First-principles data

With r²SCAN+rVV10 with HSE06 band edges, we obtain for the point defect N_Te in TlLuTe2 (space group R-3m, rhombohedral) a transition level above valence band (0/-1) of 0.01 eV and a transition level below conduction band (0/-1) of 0.95 eV.